BaMg, (101)-oriented film, about 12 Å thick by HSE → work function 2.45 eV
(110)-oriented Sr4ZnIn3 surface (P4/mmm), 11.1 Å film by HSE → work function 2.78 eV